Computed values

At the RPBE//r2SCAN+rVV10 level, the reaction Mg* + F* + H(Me2amd)(g) → Mg(Me2amd)* + HF(g) (Me2amd = N,N'-dimethylacetamidinate) at a top Mg atom (originally bonded to 5 F) on MgF2(110) (1.58 nm² cell) (remark: not checked against measurements) shows a reaction energy ΔE for taking up the ligand of 1.29 eV.
According to PBE0-D3(BJ)/SMD//B3LYP-D4, the oxidation of the Si–H bond in SiH2(OH)-H by H2O2 in aqueous solution (3 further explicit waters, etchant at 1 mol/L, multistep oxidation) (remark: this method missed its lab check) has a Δ‡G at 25 °C (greatest increase from the reactants or any preceding local minimum) of 97.4 kJ/mol and a log10 of the Eyring rate constant per bond (s⁻¹) at 25 °C and 1 M etchant of -4.3.
At the DFT-HSE06 level, a defect pair of magnesium substituting for titanium and an oxygen monovacancy in rutile TiO2 (P42/mnm) (charge -1, spin 1/2, about C1 symmetry, nucleus: O with 2 Ti at 1.83 to 1.97 Å and 1 Mg at 1.97 Å, 1.97 Å from the atom with the most spin) shows an a_iso(¹⁷O) of 2.76 MHz, an anisotropic ¹⁷O hyperfine coupling constant b (A∥ = a + 2b) of -0.50 MHz, an atomic spin population (Voronoi partitioning) of -0.005 electrons and a p contribution to the site's PAW-sphere spin magnetisation of -0.009 electrons.
According to HSE06-D3(BJ)//r2SCAN+rVV10, the reaction O-Fe(C5H5)* + N2H4 → O-Fe(NHNH2)* + CpH (co-reactant's ligand exchange; following O-H* + FeCp2 → O-Fe(C5H5)* + CpH; the grafted Fe is bonded to one O and one OH of the surface) on α-cristobalite SiO2(101) with 4.9 single silanols per nm² (1.63 nm² cell) (remark: r2SCAN+rVV10 missed its lab check on barriers; a lower path may exist) has an E_a from the adsorbed state of 1.51 eV, an E_TS − E(separated reactants) of 0.40 eV, an E_a,rev (from adsorbed products) of 0.48 eV and an energetic span δE, max(E_j − E_i) with state j after state i, desorption included of 1.81 eV.
At the PBEsol on rescaled r2SCAN geometries level, an isolated 0.62 nm thick (110) slab of Al-Sc compound Al2Sc (Fd-3m) (5 atomic layers, both faces Al-terminated, 300 K, current along [001]) (remark: not checked against measurements; functionals differ widely on its moments) shows a conductance per unit width in the ballistic limit of 5.64 G₀/nm, a G_ballistic/A of 0.703 ×10¹⁵ S/m², a ratio of ballistic conductance per cross-sectional area to that of the bulk of 1.32 and a (σ/τ)/(σ/τ)_bulk at equal constant τ of 1.05.
At the TASK level, C_2O≡Si• near the interface of SiO2 on 3C-SiC(001) (0.7 Å into the 3C-SiC from interface 1) (remark: one site in one model; the same calculation in HSE06 failed its lab check) shows a transition level above valence band of 3C-SiC (+1/0) of 1.19 eV.
According to DD-RSH-CAM, the titanium interstitial in sphalerite (ZnS) (remark: a lower state may be missing; this method missed its lab check on levels) has an E_ZPL (hole capture, initial charge +1) of 2.60 eV, a relaxation energy for hole capture in charge state +1 of 0.33 eV, an average phonon energy for hole capture in charge state +1 of 36 meV, a lower bound on the Huang–Rhys factor S for hole capture in charge state +1 of 9.2, a classical barrier for nonradiative hole capture in charge state +1 of 3.92 eV and a PL peak position for radiative hole capture by the +1 charge state of 2.27 eV.
According to DFT-HSE06, a defect pair of hafnium substituting for aluminum and hafnium substituting for aluminum in wurtzite AlN (P63mc) (charge 0, spin 1, about Cs symmetry) (remark: the ground state is unsure) has a total aluminum spin population of 0.34 electrons, a total hafnium spin population of 1.10 electrons and a total nitrogen spin population of 0.55 electrons.
At the transition-state theory on HSE06-D3(BJ)//r2SCAN+rVV10 with a CCSD(T) cluster correction level, the etch step (*N)3Si(OH) + H2O(g) + H2O(g) → (*N)2Si(OH)2 + *NH + H2O(g) (H2O breaking the Si-N back bond, with a second H2O as the proton's relay) on NH2/NH-terminated β-Si3N4(10-10) (4.5 NH2/nm², 4.5 NH/nm²) (1.32 nm² cell) (remark: r2SCAN+rVV10 missed its lab check on barriers) shows a log10 k (k in s⁻¹, reaction from the adsorbed state, 25 °C) of -36.2, a log10 k (k in s⁻¹, reaction from the adsorbed state, 250 °C) of -15.8 and a log10 k (k in s⁻¹, reaction from the adsorbed state, 600 °C) of -5.0.
At the r2SCAN+rVV10 level, Ta(NtBu)(NEt2)3 adsorbed on fluorinated bixbyite Y2O3(111), with 3.1 bridging F per nm² (coverage 0.52 per nm², intact) (remark: not checked against measurements; a bond of the surface opens) shows an E_ads (negative for stable adsorption) of -1.81 eV.
At the DD-RSH-CAM level, beryllium substituting for silicon in Si2CN4 (Aea2) shows a shortest Be–N separation, defect charge +3 of 1.51 Å, a distance of the Be atom from the lattice site, charge +3 of 0.78 Å, a shortest Be–N separation, defect charge +2 of 1.53 Å, a distance of the Be atom from the lattice site, charge +2 of 0.78 Å, a shortest Be–N separation, defect charge +1 of 1.64 Å and a distance of the Be atom from the lattice site, charge +1 of 0.08 Å.
According to DFT-PBEsol, an ordered alloy with Bi on 1 of 8 P sites in InP (F-43m) (neutral In8P7Bi cell of symmetry F-43m, in tension along [111], other stresses relaxed) has a true stress σ at a tensile strain of 1% of 0.93 GPa, a true stress σ at a tensile strain of 2.5% of 2.33 GPa, a true stress σ at a tensile strain of 5% of 4.59 GPa, a true stress σ at a tensile strain of 7.5% of 6.66 GPa, a true stress σ at a tensile strain of 10% of 8.41 GPa and a true stress σ at a tensile strain of 12.5% of 9.70 GPa.
According to binary-encounter-Bethe (BEB) theory on G0W0 levels//ωB97X-D3(BJ), gaseous GaMe2(OCH2CF3) (name: dimethyl(2,2,2-trifluoroethoxo)gallium) (remark: not checked against measurements) has a total electron-impact ionization cross section at 100 eV of 18.1 Å², a total electron-impact ionization cross section at 200 eV of 15.6 Å², a total electron-impact ionization cross section at 500 eV of 9.95 Å² and a total electron-impact ionization cross section at 1000 eV of 6.28 Å².
According to HSE06 ΔSCF on r2SCAN+rVV10 geometries, a C atom (bonded to 2 H and 2 C; one of 2 alike) of intact adsorbed Ru(EtCp)2 on bare (111) face of Cu2O (coverage 0.81 per nm²) (remark: its lab check passed, but had no case like this; another termination may be more stable; the surface is metastable, as it has a lower form) has a C 1s BE (vs. E_vac of the adsorbate-free surface, one-point calibration to experiment) of 290.38 eV.
According to HSE06 ΔSCF on r2SCAN geometries, a Zn atom (with a share of the trapped electrons; neighbours O at 1.91 and 1.97 Å; nearest metal Ga at 2.49 Å; 1.5 Å from the defect) at an O vacancy (charge 0; the missing O was bonded to 2 In, 1 Ga and 1 Zn; nearest metals Zn at 1.5 Å, Ga at 1.6 Å, In at 2.7 Å, In at 2.7 Å and Zn at 3.2 Å) in amorphous In-Ga-Zn-O (In:Ga:Zn = 2:1:2) (remark: not checked against measurements; a learned potential made the glass) has a Zn 2p core-level shift (CLS) from the mean Zn binding energy in the pristine film of 0.19 eV.
At the HSE06 + one-dimensional multiphonon theory level, a defect pair of gallium substituting for indium and an indium monovacancy in bixbyite In2O3 (Ia-3) (on the In site with 6 O neighbours at a mean 2.19 Å and the In site with 6 O neighbours at a mean 2.19 Å, net spin 1 μB at charge 0 and 0 μB at charge -1) (remark: a lower electronic state was found; the host also self-traps holes; from an extrapolated curve; other routes probably dominate; such values missed their lab check badly, and real capture can be far faster) shows a hole capture cross section by direct multiphonon emission at 150 K for the defect in charge state -1 of 1.6e-15 cm².
According to transition-state theory on PBEsol with r2SCAN+rVV10's prefactor, a single Ag adatom on Cu(111) under 1.5% of biaxial tension (remark: not checked against measurements; only a scale, as the barrier is under 3 kT) has a k_hop per path along the easiest direction (T = 25 °C) of 1.9e+11 s⁻¹, a k_hop per path along the easiest direction (T = 100 °C) of 2.8e+11 s⁻¹, a k_hop per path along the easiest direction (T = 250 °C) of 4.3e+11 s⁻¹ and a k_hop per path along the easiest direction (T = 400 °C) of 5.4e+11 s⁻¹.
At the r2SCAN+rVV10 level, a monolayer of AlInS3 adopting the α-In2Se3 structure, layer sequence S–In–S–Al–S from top to bottom (the polar form is the one with its fourfold metal below, in a form with sixfold metals and the middle anion off-centre, on its own relaxed lattice) (remark: not checked against measurements) shows a relative energy with respect to the polar structure of 175.42 meV per 5-atom cell.
According to PBEsol on HSE06 geometries, tungsten substituting for gallium in zinc-blende GaP (F-43m) (charge +1, spin 1, about Td symmetry, nucleus: P with 4 Ga at 2.35 to 2.37 Å, 5.94 Å from the atom with the most spin, mean of 12 alike) has an atomic spin population (Voronoi partitioning) of 0.006 electrons.
At the transition-state theory with Eckart tunneling on ωB97M-V//ωB97X-D3(BJ) level, the gas-phase abstraction Al(CH3CH(CH3)O)(CH3)2 + NH2 → Al(CH3CH(CH3)O)(CH2)(CH3) + NH3 (remark: overstated, as the saddle lies below the reactants) shows a log10 of the bimolecular rate constant in cm³/(molecule·s) at 100 °C (high-pressure limit) of -11.8, a log10 of the bimolecular rate constant in cm³/(molecule·s) at 200 °C (high-pressure limit) of -12.3, a log10 of the bimolecular rate constant in cm³/(molecule·s) at 300 °C (high-pressure limit) of -12.5 and a log10 of the bimolecular rate constant in cm³/(molecule·s) at 400 °C (high-pressure limit) of -12.7.
According to r2SCAN+rVV10, the perovskite polymorph of SrTiO3 ((110) film at -1% biaxial strain, space group Imm2, pseudocubic axes a ≤ b) (remark: this method missed its lab check; functionals disagree on whether it's polar; the cell is polar, so this may be a frozen ferroelectric's response; r2SCAN+rVV10 missed a lab check of how strain shifts anatase's soft mode; omits the quantum motion that keeps real SrTiO3 non-polar) has a soft-mode share of the a-axis lattice permittivity of 0.22 and a soft-mode fraction of the ionic dielectric constant along b of 0.22.
At the DFT-r2SCAN level, calcium substituting for platinum in Pt-Al compound PtAl2 (Fm-3m) (remark: not checked against measurements) shows a solution energy of Ca relative to bulk Ca and bulk Pt of 3.85 eV.
According to DFT-r2SCAN, an O atom (bonded to 2 Ga and 1 Zn; 2.81 Å from the defect) at an O vacancy holding one H (charge +1; as H on metal; the missing O was bonded to 1 Ga and 2 Zn; nearest metals Ga at 1.8 Å, Zn at 2.1 Å, Zn at 2.8 Å, Zn at 3.2 Å and Zn at 3.3 Å) in amorphous In-Ga-Zn-O (In:Ga:Zn = 1:1:4) (remark: not checked against measurements; a learned potential made the glass; without the cell's charged background, about 0.2 eV higher per unit of positive charge; with the core hole its sign may differ) has an initial-state O 1s core-level shift (CLS) from the mean O binding energy in the defect-free film of 0.40 eV and an O 1s binding energy shift in the initial-state approximation, relative to the same atom without the defect of 0.06 eV.
According to DD-r2SCAN, vanadium substituting for lanthanum in hexagonal La2O3 (P-3m1) (net spin 3 μB at charge -1 and 4 μB at charge -2, in a metastable form at charge -1) (remark: it has rearranged away from the named sites; a real capture probably passes through an excited state; such barriers missed their lab check, and real ones can be far lower) has a classical electron-capture energy barrier from the crossing of the configuration-coordinate curves, initial charge -1 of 0.02 eV and a Marcus electron-capture barrier, q = -1 of 0.03 eV.
At the harmonic transition-state theory on RPBE//rev-vdW-DF2 level, the reaction IrCp(CO)2* → Ir(CO)2* + (Cp)* on Ir(111) precovered with 5.6 CO per nm² (1.61 nm² cell) (remark: an adsorbate's ring lies on the surface, and has nearly left its metal; may be too fast, as any rise to the separated fragments isn't counted; the reactant is unbound in this method, so this means little) shows a log10(k_f/s⁻¹) at 200 °C of 6.6, a log10(k_f/s⁻¹) at 300 °C of 7.7 and a log10(k_f/s⁻¹) at 400 °C of 8.5.
According to transition-state theory on RPBE//r2SCAN+rVV10, the etch step (*Ge)2(*GeH)Ge(SH) + HCl(g) → (*Ge)(*GeH)GeCl(SH) + *GeH (HCl breaking the Ge-Ge back bond) on Ge(100)-(2×1) with mixed SH/H termination, one SH and one H on every dimer, all SH on a common side of the row (at a site where one Ge atom starts bonded to S at 2.26, Ge at 2.45, Ge at 2.46, Ge at 2.50 Å, 1.28 nm² cell) (remark: r2SCAN+rVV10 missed its lab check on barriers; a lower path may exist) has a log10 of the rate per vacant site in s⁻¹ for barrier crossing from the gas phase, 1 Torr and 25 °C of -25.0, a log10 of the rate per vacant site in s⁻¹ for barrier crossing from the gas phase, 1 Torr and 250 °C of -13.1 and a log10 of the rate per vacant site in s⁻¹ for barrier crossing from the gas phase, 1 Torr and 600 °C of -6.6.
According to rev-vdW-DF2, an adsorbed layer of CH3O on Al-terminated Ni2Al3(10-11) (1.21 nm² cell) (remark: the surface itself rearranges) has an eΦ at an adsorbate coverage of 8.3 per nm² of 2.30 eV, a mean Bader charge per adsorbate at 8.3 per nm² of -0.95 e, an eΦ at an adsorbate coverage of 9.1 per nm² of 2.38 eV, a mean Bader charge per adsorbate at 9.1 per nm² of -0.93 e and an eΦ at an adsorbate coverage of 10.8 per nm² of 2.30 eV.
According to transition-state theory with Eckart tunneling on r2SCAN-D4//ωB97X-D3(BJ), the gas-phase protolysis WO2Cl2 + CH3CH(CH3)OH → WO2(CH3CH(CH3)O)Cl + HCl (remark: the same calculation in ωB97M-V missed its lab check on rates) has a log10 of the bimolecular rate constant in cm³/(molecule·s) at 100 °C (high-pressure limit) of -15.7, a log10 of the bimolecular rate constant in cm³/(molecule·s) at 200 °C (high-pressure limit) of -15.6, a log10 of the bimolecular rate constant in cm³/(molecule·s) at 300 °C (high-pressure limit) of -15.6 and a log10 of the bimolecular rate constant in cm³/(molecule·s) at 400 °C (high-pressure limit) of -15.6.
According to PBEsol on rescaled r2SCAN geometries, brittle cleavage parallel to the (10-10) crystallographic plane of tantalum nitride TaN (P-62m) (ε-phase structure, cut between atomic planes 1.50 Å apart, with Ta and N outermost on one side and Ta on the other) (remark: not checked against measurements; may be of another magnetic state) has a rigid decohesion energy (sum over both surfaces, no relaxation) of 7.38 J/m2 and a peak cohesive stress in unrelaxed cleavage, approximated by the stress at r2SCAN's peak-stress opening of 57.7 GPa.
At the HSE06 on r2SCAN geometries level, a Ga atom (bonded to 4 O; 4.00 Å from the defect) at an O vacancy holding two H (charge 0; as two H on metals; the missing O was bonded to 2 In and 2 Zn; nearest metals Zn at 1.8 Å, In at 2.2 Å, In at 2.4 Å, Zn at 2.6 Å and Ga at 3.3 Å) in amorphous In-Ga-Zn-O (In:Ga:Zn = 1:1:2) (remark: such values missed their lab check; a learned potential made the glass) shows a nuclear quadrupole coupling constant C_Q of ⁷¹Ga of 16.1 MHz.
At the BEEF-vdW on rev-vdW-DF2 geometries level, an ordered monolayer of the alkene C12H7F17 (Si-H* + R-CH=CH2 → Si-CH2CH2R*, R = 1H,1H,2H,2H-perfluorodecyl) on H-terminated Si(110) (one H per surface Si atom) (3.19 molecules per nm², 2 per cell) (remark: not checked against measurements) shows a reaction energy per molecule relative to the uncoated surface and gas-phase molecules (negative = favorable) of -2.01 eV.
According to TASK on r2SCAN geometries, Ti-doped 4H-SiC (P6₃mc, 1.3×10²¹ cm⁻³, 2.78% of Si sites substituted) (periodic array of neutral dopants, site beside 4 C (quasi-cubic), at the undoped r2SCAN lattice, site symmetry 3m, no spin-orbit coupling) (remark: not checked against measurements; another form is close in energy, and other methods may prefer it) has a host-band free-carrier count per dopant of 0.00.